Co12 Gd1 Si6 (space group R-3m) / PBE+U / net spin moment: 0.05 μ_B/atom